When Li7Hg2 [P-3m1, No. 164] is calculated with r2SCAN meta-GGA, the net spin moment is 0.00 μB per atom. When BaSr2Al5 [P63/mmc] is calculated with r2SCAN meta-GGA, the V/N is 27.2 Å³/atom. We ran r2SCAN+rVV10 on 3R-TaSe2 and found that its E_exf per unit area is 21.8 meV/Å^2 and its exfoliation energy E_exf (dispersion term omitted) is 4.44 meV/Å^2. When ZnV3O7 [Pnma, No. 62] is calculated with r2SCANh (remark: the magnetic order is undecided), the net spin moment is 0.27 μB per atom. We ran HSE06 hybrid DFT on Mg3ZnSe4 [Pmn21, No. 31] and found that its theoretical band-gap energy is 3.34 eV. We ran r2SCAN+D4 on TaMoSe2S2 [P-6m2, No. 187] and found that its formation energy is -0.99 eV atom⁻¹. We ran r2SCAN meta-GGA on Ba2PtCu [R3m, No. 160] and found that its V/N is 37.0 Å³/atom. When Si2Te [Pmmn] is calculated with optB86b-vdW, the V/N is 24.8 Å³/atom. We ran r2SCAN meta-GGA on Hf4ZrNbSi4 [P4/m, No. 83] and found that its net spin moment is 0.00 μB per atom. When a (1 1 0) slab of CsCl-type ScCo is calculated with BEEF-vdW, on RPBE's structures, the adsorption energy ΔE_O calculated with the BEEF-vdW functional is -2.29 eV, the adsorption energy ΔE_N calculated with the BEEF-vdW functional is -1.86 eV and the difference in adsorption energies ΔE_ads(N) − ΔE_ads(O) at the BEEF-vdW level is 0.43 eV. When Sr6MgHf(BO3)6 [R-3, No. 148] is calculated with r2SCAN meta-GGA, the V/N is 12.2 Å³/atom. When GeSi3 [P-4m2] is calculated with an optimally tuned hybrid with spin-orbit coupling, the theoretical band-gap energy is 0.91 eV.